1. ZnTlNaCl4 (space group P21/m, No. 11): r2SCAN + SOC spin-orbit-induced spin splitting in the valence band 0.00 meV, VB spin-splitting coefficient α 0.00 eV Å, conduction-band spin splitting 0.00 meV, CB spin-splitting coefficient α 0.00 eV Å
2. AgCs2H3 (space group C2/c, No. 15): r2SCAN + SOC spin-orbit-induced spin splitting in the valence band 0.00 meV, VB spin-splitting coefficient α 0.00 eV Å, conduction-band spin splitting 0.00 meV, CB spin-splitting coefficient α 0.00 eV Å
3. ordered Cs0.5K1.5AuH3 (space group P-3m1, No. 164): r2SCAN + SOC spin-orbit-induced spin splitting in the valence band 0.00 meV, VB spin-splitting coefficient α 0.00 eV Å, conduction-band spin splitting 0.00 meV, CB spin-splitting coefficient α 0.00 eV Å
4. Mg2BaAs2 (space group Fddd, No. 70): r2SCAN + SOC spin-orbit-induced spin splitting in the valence band 0.00 meV, VB spin-splitting coefficient α 0.00 eV Å, conduction-band spin splitting 0.00 meV, CB spin-splitting coefficient α 0.00 eV Å
5. C6H15Cl2N (space group P-1): r2SCAN + SOC spin-orbit-induced spin splitting in the valence band 0.00 meV, VB spin-splitting coefficient α 0.00 eV Å, conduction-band spin splitting 0.00 meV, CB spin-splitting coefficient α 0.00 eV Å
6. RhSbS (space group P213, No. 198): r2SCAN + SOC spin-orbit-induced spin splitting in the valence band 110 meV, conduction-band spin splitting 11 meV
7. SnPO4 (space group P21/c, No. 14): r2SCAN + SOC spin-orbit-induced spin splitting in the valence band 0.00 meV, VB spin-splitting coefficient α 0.00 eV Å, conduction-band spin splitting 0.00 meV, CB spin-splitting coefficient α 0.00 eV Å
8. Li2HfSe2S (space group Immm): r2SCAN + SOC spin-orbit-induced spin splitting in the valence band 0.00 meV, VB spin-splitting coefficient α 0.00 eV Å, conduction-band spin splitting 0.00 meV, CB spin-splitting coefficient α 0.00 eV Å
9. SnNSe (space group P21/c): r2SCAN + SOC spin-orbit-induced spin splitting in the valence band 0.00 meV, VB spin-splitting coefficient α 0.00 eV Å, conduction-band spin splitting 0.00 meV, CB spin-splitting coefficient α 0.00 eV Å
10. Na2(HPO3F)2·5H2O (space group C2/c, No. 15): r2SCAN + SOC spin-orbit-induced spin splitting in the valence band 0.00 meV, VB spin-splitting coefficient α 0.00 eV Å, conduction-band spin splitting 0.00 meV, CB spin-splitting coefficient α 0.00 eV Å
11. SrTl2O2 (space group R-3m, No. 166): r2SCAN + SOC spin-orbit-induced spin splitting in the valence band 0.00 meV, VB spin-splitting coefficient α 0.00 eV Å, conduction-band spin splitting 0.00 meV, CB spin-splitting coefficient α 0.00 eV Å
12. BiYRb2Te4 (space group P2/m, No. 10): r2SCAN + SOC spin-orbit-induced spin splitting in the valence band 0.00 meV, VB spin-splitting coefficient α 0.00 eV Å, conduction-band spin splitting 0.00 meV, CB spin-splitting coefficient α 0.00 eV Å
13. Al4BaO7 (space group Pnma, No. 62): r2SCAN + SOC spin-orbit-induced spin splitting in the valence band 0.00 meV, VB spin-splitting coefficient α 0.00 eV Å, conduction-band spin splitting 0.00 meV, CB spin-splitting coefficient α 0.00 eV Å
14. SrLa2Se4 (space group Pnma): r2SCAN + SOC spin-orbit-induced spin splitting in the valence band 0.00 meV, VB spin-splitting coefficient α 0.00 eV Å, conduction-band spin splitting 0.00 meV, CB spin-splitting coefficient α 0.00 eV Å
15. RhRbF4 (space group C2/c, No. 15): r2SCAN + SOC spin-orbit-induced spin splitting in the valence band 0.00 meV, VB spin-splitting coefficient α 0.00 eV Å, conduction-band spin splitting 0.00 meV, CB spin-splitting coefficient α 0.00 eV Å
16. RbAsH2 (space group Pmmn): r2SCAN + SOC spin-orbit-induced spin splitting in the valence band 0.00 meV, VB spin-splitting coefficient α 0.00 eV Å, conduction-band spin splitting 0.00 meV, CB spin-splitting coefficient α 0.00 eV Å
17. Ce2O9As2 (space group Cmce, No. 64): r2SCAN + SOC spin-orbit-induced spin splitting in the valence band 0.00 meV, VB spin-splitting coefficient α 0.00 eV Å, conduction-band spin splitting 0.00 meV, CB spin-splitting coefficient α 0.00 eV Å
18. TiK4O4 (space group P-1, No. 2): r2SCAN + SOC spin-orbit-induced spin splitting in the valence band 0.00 meV, VB spin-splitting coefficient α 0.00 eV Å, conduction-band spin splitting 0.00 meV, CB spin-splitting coefficient α 0.00 eV Å
19. Nb2LaRbO7 (space group P4/mmm, No. 123): r2SCAN + SOC spin-orbit-induced spin splitting in the valence band 0.00 meV, VB spin-splitting coefficient α 0.00 eV Å, conduction-band spin splitting 0.00 meV, CB spin-splitting coefficient α 0.00 eV Å
20. (NH4)2S2O5 (space group Pnma): r2SCAN + SOC spin-orbit-induced spin splitting in the valence band 0.00 meV, VB spin-splitting coefficient α 0.00 eV Å, conduction-band spin splitting 0.00 meV, CB spin-splitting coefficient α 0.00 eV Å
21. YSrLiSe3 (space group C2/m, No. 12): r2SCAN + SOC spin-orbit-induced spin splitting in the valence band 0.00 meV, VB spin-splitting coefficient α 0.00 eV Å, conduction-band spin splitting 0.00 meV, CB spin-splitting coefficient α 0.00 eV Å
22. B2 rubidium hydride: r2SCAN + SOC spin-orbit-induced spin splitting in the valence band 0.00 meV, VB spin-splitting coefficient α 0.00 eV Å, conduction-band spin splitting 0.00 meV, CB spin-splitting coefficient α 0.00 eV Å
23. HP-rubidium triborate: r2SCAN + SOC spin-orbit-induced spin splitting in the valence band 0.00 meV, VB spin-splitting coefficient α 0.00 eV Å, conduction-band spin splitting 0.00 meV, CB spin-splitting coefficient α 0.00 eV Å
24. Ag3VO4 (silver orthovanadate) (space group C2/c, No. 15): r2SCAN + SOC spin-orbit-induced spin splitting in the valence band 0.00 meV, VB spin-splitting coefficient α 0.00 eV Å, conduction-band spin splitting 0.00 meV, CB spin-splitting coefficient α 0.00 eV Å
25. B3N3H3Br3 (space group Pnma): r2SCAN + SOC spin-orbit-induced spin splitting in the valence band 0.00 meV, VB spin-splitting coefficient α 0.00 eV Å, conduction-band spin splitting 0.00 meV, CB spin-splitting coefficient α 0.00 eV Å
26. ScYS3 (space group Pnma, No. 62): r2SCAN + SOC spin-orbit-induced spin splitting in the valence band 0.00 meV, VB spin-splitting coefficient α 0.00 eV Å, conduction-band spin splitting 0.00 meV, CB spin-splitting coefficient α 0.00 eV Å
27. CsGaGeSe3 (space group Cmcm): r2SCAN + SOC spin-orbit-induced spin splitting in the valence band 0.00 meV, VB spin-splitting coefficient α 0.00 eV Å, conduction-band spin splitting 0.00 meV, CB spin-splitting coefficient α 0.00 eV Å
28. ThWO7Te (space group P21/c, No. 14): r2SCAN + SOC spin-orbit-induced spin splitting in the valence band 0.00 meV, VB spin-splitting coefficient α 0.00 eV Å, conduction-band spin splitting 0.00 meV, CB spin-splitting coefficient α 0.00 eV Å
29. SiS (space group Cmc21): r2SCAN + SOC spin-orbit-induced spin splitting in the valence band 0.00 meV, conduction-band spin splitting 0.00 meV
30. Zn2Na14S9 (space group P-3, No. 147): r2SCAN + SOC spin-orbit-induced spin splitting in the valence band 0.00 meV, VB spin-splitting coefficient α 0.00 eV Å, conduction-band spin splitting 0.00 meV, CB spin-splitting coefficient α 0.00 eV Å
31. C4H6ON2S2 (space group P-1, No. 2): r2SCAN + SOC spin-orbit-induced spin splitting in the valence band 0.00 meV, VB spin-splitting coefficient α 0.00 eV Å, conduction-band spin splitting 0.00 meV, CB spin-splitting coefficient α 0.00 eV Å
32. Ba2GeTe5 (space group Cm, No. 8): r2SCAN + SOC spin-orbit-induced spin splitting in the valence band 18 meV, VB spin-splitting coefficient α 0.77 eV Å, conduction-band spin splitting 84 meV